Simulation summary

r2SCAN+rVV10 run on FeCoNi2 [P-3m1] finished: D(E) averaged from about 0.2 eV below to about 0.2 eV above E_F = 0.893 states/eV per atom, avg. Fermi velocity v_F = 3.345 10⁵ m/s, spin polarization near the Fermi level = -69.35 %, largest local spin magnetic moment μ_spin = 2.890 Bohr magnetons
DFT (r2SCAN) run on cubic TiNbVIr [F-43m], (110) slab, 6.5 Å thick film finished: D(E) averaged from about 0.2 eV below to about 0.2 eV above E_F = 1.009 states/eV per atom
DFT (PBEsol) run on tetragonal NiZrGeAs [P4/nmm], (100) slab, 7.4 Å thick film finished: D(E) averaged from about 0.2 eV below to about 0.2 eV above E_F = 0.810 states/eV per atom
HISS+SOC run on hexagonal ordered Hf0.5Zr0.5B2 [P6/mmm], (11-20) slab, 9.4 Å thick film finished: D(E) averaged from about 0.2 eV below to about 0.2 eV above E_F = 0.319 states/eV per atom